Calculated properties

- monoclinic LaMoBO6 (space group P21/c): hybrid DFT (HSE06) calculated least direct gap 5.36 eV, calculated band gap with spin-orbit coupling 5.11 eV